First-principles data

Crystal & Symmetry & Case & Method & Result \\
\hline
Fe2Ni8Ge & C2/m & (31-1) surface & r2SCAN & γ$_{surf}$ 2.2 J/m2 \\
Sr4V4O11 & C2/m & - & r2SCAN & maximum magnetic moment on an individual atom 1.48 μB; magnetization 0.00 T; lowest energy among non-FM spin configurations, referenced to FM -31 meV per magnetic atom \\
L10 GaMn (101) & P4/mmm & - & r2SCAN & γ$_{surf}$ 1.1 J/m2 \\
potassium scandium tungstate & C2/m & - & r2SCAN with independent particles and HSE06's gap, at 589 nm & refractive-index anisotropy Δn at 589 nm (when below the direct energy gap) 0.032; refractive index at 589 nm (for photon energies below the direct gap) 2.18 \\
GeHgTe & P3m1 & - & r2SCAN+rVV10 & ΔE$_f$ 0.0 eV atom⁻¹ \\
Ag$_2$Ga$_2$S$_3$Te & C2 & - & HSE06 & computed E$_g$ (direct) 1.95 eV \\
CaHf(AsO4)2 & C2/m & (10-1) surface & r2SCAN+rVV10 & γ$_{surf}$ 0.8 J/m2 \\
F$_6$NiTi & R$\bar{3}$ & - & r2SCAN & density ρ 3.65 g/cm^3; formation energy with respect to competing phases -45 meV/atom; cohesive energy 4.98 eV atom⁻¹ \\